Calculated properties

compound	system	method	remark	O K-edge onset energy relative to that of the same atom in the defect-free cell [eV]	change in oxygen K-edge X-ray absorption centroid energy from that of the same atom without the defect [eV]
a-InGaZnO4 obtained at a quenching rate of 270 K ps⁻¹	O atom (neighbours Zn at 1.93 Å (which has 4 O), Zn at 2.05 Å (4 O), In at 2.18 Å (6 O), In at 2.39 Å (6 O); 2.59 Å from the defect) at an O vacancy (charge 0; the missing O was bonded to 1 In, 1 Ga and 2 Zn; nearest metals Ga at 1.5 Å, Zn at 1.8 Å, In at 2.3 Å, Zn at 2.6 Å and Ga at 3.4 Å)	r2SCAN with a full core hole	such values missed their lab check; a learned potential made the glass; the structure isn't a minimum in HSE06; includes a lasting rearrangement of the glass	-0.28	-0.29